Simulation summary

melt-quenched amorphous InGaZnO4 (quench rate 270 K/ps), O atom (neighbours Zn at 1.91 Å (which has 4 O), Zn at 1.92 Å (5 O), In at 2.03 Å (5 O)), melt-quench model no. 3, without defects, 1 eV smearing, energy calibration from the experimental ZnO peak position
functional: r²SCAN with a full core hole
remark: not checked against measurements; a learned potential made the glass
O K-edge absorption cross section at the 1st of 4 peaks: 0.88 Mb
maximum cross-section σ_max of O K-edge absorption peak 2 of 4: 0.79 Mb
O K-edge XANES peak cross-section (peak 3 of 4): 0.59 Mb
σ_abs at the 4th of 4 O K-edge maxima: 0.55 Mb

amorphous phase of In-Ga-Zn-O with 1:3:6 cation stoichiometry, O atom (of a hydroxyl; neighbours Zn at 1.94 Å (which has 3 O), Zn at 2.01 Å (4 O), Zn at 2.15 Å (4 O); H at 0.994 Å; 0.99 Å from the defect) at interstitial H (charge +1; as a hydroxyl; nearest metals Zn at 2.4 Å, Zn at 2.5 Å, Zn at 2.5 Å, Zn at 2.6 Å and Ga at 2.8 Å), 1 eV smearing, energy calibration from the experimental ZnO peak position
functional: LAK with a full core hole on r²SCAN geometries
remark: not checked against measurements; a learned potential made the glass
O K-edge absorption cross section at the 1st of 2 peaks: 1.00 Mb
maximum cross-section σ_max of O K-edge absorption peak 2 of 2: 1.74 Mb

amorphous In-Ga-Zn oxide (In:Ga:Zn = 4:1:1), O atom (neighbours In at 2.10 Å (which has 5 O), In at 2.12 Å (5 O), In at 2.12 Å (5 O), In at 2.52 Å (6 O); 2.74 Å from the defect) at an O vacancy (charge +2; the missing O was bonded to 3 In and 1 Zn; nearest metals In at 2.3 Å, In at 2.4 Å, In at 2.4 Å, Zn at 2.7 Å and Ga at 3.6 Å), 1 eV broadening, energy scale calibrated to ZnO's measured peak
functional: r²SCAN with a full core hole
remark: not checked against measurements; a learned potential made the glass; includes a lasting rearrangement of the glass
O K-edge absorption cross section at the 1st of 4 peaks: 0.94 Mb
maximum cross-section σ_max of O K-edge absorption peak 2 of 4: 0.55 Mb
O K-edge XANES peak cross-section (peak 3 of 4): 0.62 Mb
σ_abs at the 4th of 4 O K-edge maxima: 0.54 Mb

amorphous In-Ga-Zn oxide (In:Ga:Zn = 1:1:4), O atom (of a hydroxyl; neighbours Zn at 2.05 Å (which has 4 O), Zn at 2.05 Å (4 O), Zn at 2.15 Å (4 O); H at 0.987 Å; 0.99 Å from the defect) at interstitial H (charge +1; as a hydroxyl; nearest metals Zn at 2.5 Å, Zn at 2.5 Å, Zn at 2.6 Å, Zn at 2.7 Å and Ga at 3.2 Å), 1 eV broadening, energy scale calibrated to ZnO's measured peak
functional: r²SCAN with a full core hole
remark: not checked against measurements; a learned potential made the glass
O K-edge absorption cross section at the 1st of 3 peaks: 1.27 Mb
maximum cross-section σ_max of O K-edge absorption peak 2 of 3: 1.52 Mb
O K-edge XANES peak cross-section (peak 3 of 3): 0.44 Mb

amorphous phase of In-Ga-Zn-O with 2:1:2 cation stoichiometry, O atom (neighbours Ga at 1.87 Å (which has 4 O), Zn at 1.94 Å (4 O), Zn at 2.06 Å (4 O), Zn at 2.09 Å (4 O)), defect-free, quenched sample 4, rearranged to a lower-energy structure, broadened by 1 eV, energy axis aligned to the experimental ZnO peak
functional: r²SCAN with a full core hole
remark: not checked against measurements; a learned potential made the glass
O K-edge absorption cross section at the 1st of 2 peaks: 1.29 Mb
maximum cross-section σ_max of O K-edge absorption peak 2 of 2: 0.49 Mb

amorphous form of In2O3, O atom (of a hydroxyl; neighbours In at 2.18 Å (which has 6 O), In at 2.18 Å (5 O), In at 2.57 Å (6 O); H at 0.970 Å; 0.97 Å from the defect) at interstitial H (charge +1; as a hydroxyl; nearest metals In at 2.6 Å, In at 2.6 Å, In at 2.8 Å, In at 2.8 Å and In at 3.5 Å), 1 eV smearing, energy calibration from the experimental ZnO peak position
functional: LAK with a full core hole on r²SCAN geometries
remark: not checked against measurements; a learned potential made the glass
O K-edge absorption cross section at the 1st of 2 peaks: 1.67 Mb
maximum cross-section σ_max of O K-edge absorption peak 2 of 2: 0.67 Mb

amorphous In-Ga-O with In:Ga = 1:1, O atom (neighbours In at 2.09 Å (which has 6 O), In at 2.11 Å (6 O), In at 2.24 Å (5 O), In at 2.26 Å (6 O); 3.19 Å from the defect) at an O vacancy (charge +2; the missing O was bonded to 1 In and 2 Ga; nearest metals Ga at 1.9 Å, In at 2.5 Å, Ga at 2.7 Å, In at 3.4 Å and Ga at 3.5 Å), 1 eV smearing, energy calibration from the experimental ZnO peak position
functional: r²SCAN with a full core hole
remark: not checked against measurements; a learned potential made the glass; includes a lasting rearrangement of the glass
O K-edge absorption cross section at the 1st of 2 peaks: 0.92 Mb
maximum cross-section σ_max of O K-edge absorption peak 2 of 2: 0.74 Mb

amorphous phase of In-Ga-Zn-O with 10:1:1 cation stoichiometry, O atom (neighbours In at 2.06 Å (which has 5 O), In at 2.10 Å (6 O), In at 2.11 Å (5 O)), melt-quench model no. 1, without defects, 1 eV smearing, energy calibration from the experimental ZnO peak position
functional: LAK with a full core hole on r²SCAN geometries
remark: not checked against measurements; a learned potential made the glass
O K-edge absorption cross section at the 1st of 3 peaks: 0.98 Mb
maximum cross-section σ_max of O K-edge absorption peak 2 of 3: 0.70 Mb
O K-edge XANES peak cross-section (peak 3 of 3): 0.77 Mb

amorphous phase of In-Ga-Zn-O with 2:2:1 cation stoichiometry, O atom (neighbours Ga at 1.84 Å (which has 4 O), Zn at 1.94 Å (4 O), Ga at 1.97 Å (5 O)), melt-quench model no. 2, without defects, 1 eV smearing, energy calibration from the experimental ZnO peak position
functional: LAK with a full core hole on r²SCAN geometries
remark: not checked against measurements; a learned potential made the glass
O K-edge absorption cross section at the 1st of 3 peaks: 1.15 Mb
maximum cross-section σ_max of O K-edge absorption peak 2 of 3: 0.90 Mb
O K-edge XANES peak cross-section (peak 3 of 3): 0.68 Mb

amorphous In-Ga-Zn oxide (In:Ga:Zn = 3:1:1), O atom (neighbours Ga at 1.86 Å (which has 4 O), In at 2.12 Å (5 O), In at 2.37 Å (6 O); 2.2 Å from the defect) at an O vacancy (charge +2; the missing O was bonded to 2 In and 1 Ga; nearest metals Ga at 1.9 Å, In at 2.2 Å, In at 2.2 Å, In at 3.4 Å and In at 3.8 Å), 1 eV broadening, energy scale calibrated to ZnO's measured peak
functional: r²SCAN with a full core hole
remark: not checked against measurements; a learned potential made the glass; includes a lasting rearrangement of the glass
O K-edge absorption cross section at the 1st of 3 peaks: 1.30 Mb
maximum cross-section σ_max of O K-edge absorption peak 2 of 3: 0.48 Mb
O K-edge XANES peak cross-section (peak 3 of 3): 0.44 Mb

amorphous phase of In-Ga-Zn-O with 5:1:6 cation stoichiometry, O atom (neighbours In at 2.06 Å (which has 6 O), In at 2.07 Å (5 O), Zn at 2.25 Å (5 O), In at 2.27 Å (6 O)), melt-quench model no. 1, without defects, 1 eV smearing, energy calibration from the experimental ZnO peak position
functional: r²SCAN with a full core hole
remark: not checked against measurements; a learned potential made the glass
O K-edge absorption cross section at the 1st of 3 peaks: 0.99 Mb
maximum cross-section σ_max of O K-edge absorption peak 2 of 3: 0.95 Mb
O K-edge XANES peak cross-section (peak 3 of 3): 0.95 Mb

amorphous In-Zn-O with In:Zn = 1:3, O atom (of a hydroxyl; neighbours Zn at 2.03 Å (which has 4 O), Zn at 2.04 Å (4 O), Zn at 2.09 Å (4 O); H at 1.003 Å; 1.0 Å from the defect) at interstitial H (charge +1; as a hydroxyl; nearest metals Zn at 2.3 Å, Zn at 2.4 Å, Zn at 2.4 Å, Zn at 2.6 Å and Zn at 2.6 Å), 1 eV smearing, energy calibration from the experimental ZnO peak position
functional: LAK with a full core hole on r²SCAN geometries
remark: not checked against measurements; a learned potential made the glass
O K-edge peak absorption cross section (single peak): 1.43 Mb

amorphous In-Ga-Zn oxide (In:Ga:Zn = 1:3:2), O atom (neighbours Ga at 1.87 Å (which has 4 O), In at 2.08 Å (5 O), In at 2.48 Å (6 O)), defect-free, quenched sample 1, 1 eV broadening, energy scale calibrated to ZnO's measured peak
functional: r²SCAN with half a core hole
remark: not checked against measurements; a learned potential made the glass
O K-edge absorption cross section at the 1st of 3 peaks: 1.05 Mb
maximum cross-section σ_max of O K-edge absorption peak 2 of 3: 0.94 Mb
O K-edge XANES peak cross-section (peak 3 of 3): 0.76 Mb

amorphous phase of In-Ga-Zn-O with 1:2:1 cation stoichiometry, O atom (neighbours Ga at 1.83 Å (which has 4 O), Zn at 1.96 Å (5 O), In at 2.14 Å (5 O)), melt-quench model no. 3, without defects, 1 eV smearing, energy calibration from the experimental ZnO peak position
functional: LAK with a full core hole on r²SCAN geometries
remark: not checked against measurements; a learned potential made the glass
O K-edge absorption cross section at the 1st of 4 peaks: 1.03 Mb
maximum cross-section σ_max of O K-edge absorption peak 2 of 4: 0.89 Mb
O K-edge XANES peak cross-section (peak 3 of 4): 0.71 Mb
σ_abs at the 4th of 4 O K-edge maxima: 0.43 Mb

amorphous form of Ga2O3, O atom (neighbours Ga at 1.76 Å (which has 4 O), Ga at 1.84 Å (4 O), Ga at 2.31 Å (5 O); 2.77 Å from the defect) at an O vacancy (charge +2; the missing O was bonded to 3 Ga; nearest metals Ga at 2.1 Å, Ga at 2.4 Å, Ga at 3.0 Å, Ga at 3.2 Å and Ga at 3.5 Å), 1 eV smearing, energy calibration from the experimental ZnO peak position
functional: r²SCAN with a full core hole
remark: not checked against measurements; a learned potential made the glass; the structure isn't a minimum in HSE06; includes a lasting rearrangement of the glass
O K-edge absorption cross section at the 1st of 2 peaks: 1.09 Mb
maximum cross-section σ_max of O K-edge absorption peak 2 of 2: 0.65 Mb

amorphous phase of In-Ga-Zn-O with 1:1:2 cation stoichiometry, O atom (neighbours Ga at 1.87 Å (which has 4 O), Zn at 2.01 Å (4 O), Ga at 2.15 Å (5 O), In at 2.22 Å (5 O)), melt-quench model no. 3, without defects, 1 eV smearing, energy calibration from the experimental ZnO peak position
functional: r²SCAN with half a core hole
remark: not checked against measurements; a learned potential made the glass
O K-edge absorption cross section at the 1st of 3 peaks: 0.89 Mb
maximum cross-section σ_max of O K-edge absorption peak 2 of 3: 1.06 Mb
O K-edge XANES peak cross-section (peak 3 of 3): 1.23 Mb